First-principles data

formula  functional  remark  static dielectric constant
non-crystalline Si₆₁C₃₉ (density 2.537 g/cm³)  DFT-r2SCAN  a learned potential made the glass  14.6
non-crystalline (Al₂O₃)₀.₆₂₆(HfO₂)₀.₃₇₄  DFT-r2SCAN  a learned potential made the glass  11.8
non-crystalline (Al₂O₃)₀.₄₅₄(SiO₂)₀.₄₆₂(La₂O₃)₀.₀₈₅  DFT-r2SCAN  a learned potential made the glass  8.84
amorphous Sn55Zn19Si18Al8 oxide  DFT-r2SCAN  a learned potential made the glass  11.4
amorphous Sn29Zn29In28Ge14 oxide  DFT-r2SCAN  a learned potential made the glass  14.7
TaHfSrLuOx glass (Ta:Hf:Sr:Lu = 66:18:11:5)  DFT-r2SCAN  a learned potential made the glass  18.9
non-crystalline (Al₂O₃)₀.₅₁₅(GeO₂)₀.₂₈₈(SiO₂)₀.₁₉₇  DFT-r2SCAN  a learned potential made the glass  8.08
amorphous Ta55Nb37Ba8 oxide  DFT-r2SCAN  a learned potential made the glass  20.9
amorphous Zr59Si32Al9 oxide  DFT-r2SCAN  a learned potential made the glass  13.6
non-crystalline (Ta₂O₅)₀.₅₃₈(HfO₂)₀.₄₆₂  DFT-r2SCAN  a learned potential made the glass  17.9
amorphous Hf92Y8 oxide  DFT-r2SCAN  a learned potential made the glass  20.9
amorphous Hf72Zr21Si7 oxide  DFT-r2SCAN  a learned potential made the glass  18.0